Formula & Symmetry & Functional & Volume-normalized absorption cross section of a small nanosphere in water (400–700 nm) [μm²/μm³] & Volume-normalized absorption cross section of a small nanosphere in water (700–1350 nm) [μm²/μm³] \\
\hline
NbVMn4 & F-43m, no. 216 & r²SCAN & 10 & 3.6 \\
Ni8Si2As & C2/m, no. 12 & r²SCAN & 20 & 5.5 \\
Zr3Ti2Ga3 & P63/mcm, no. 193 & r²SCAN & 16 & 4.6 \\
Y3IrPt2Zn3 & P-62m, no. 189 & r²SCAN & 19 & 4.9 \\
AgSe2 & C2/m & r²SCAN+rVV10 & 24 & 7.5 \\
ordered ScIn1.5Al0.5 & Cmmm, no. 65 & r²SCAN & 14 & 4.9 \\
Pt9Sn2Sb & P4/mmm & r²SCAN & 8.6 & 2.2 \\
Hf2B3 & Cmcm, no. 63 & r²SCAN & 13 & 6.3 \\
Sc3InCN & P-3m1, no. 164 & r²SCAN & 22 & 6.9 \\
SrCa2Pt7B2 & R-3m & r²SCAN & 20 & 3.7 \\
LaZrGa3 & Cmcm, no. 63 & r²SCAN & 14 & 5.3 \\
SrZn3 & Pmmn, no. 59 & r²SCAN & 27 & 3.8 \\